TaNb7N5 (Amm2, orthorhombic), neutral vacant Nb site (site 1 of 4), 26-atom supercell, referenced to the pure elements; PBEsol; formation enthalpy 2.84 eV
CoNbGe2 (P4/nmm, tetragonal), neutral Ge interstitial, 32-atom supercell, referenced to the pure elements; r²SCAN; formation enthalpy 5.08 eV
Ga7P4As2Sb (Cm, monoclinic), neutral vacant P site (site 2 of 4), 42-atom supercell, referenced to the pure elements; r²SCAN+rVV10 (remark: doubtful: it includes the strain energy of another functional's geometry); formation enthalpy 2.38 eV
Cs2PtCl2Br2 (Pmm2, orthorhombic), neutral vacant Br site, 28-atom supercell, referenced to the pure elements; HSE06; formation enthalpy 2.55 eV